Ni3O4 spinel, (001)-plane biaxial strain: +3% | DFT-PBEsol | lowest zone-center optical phonon frequency (negative if imaginary): 156.6 cm⁻¹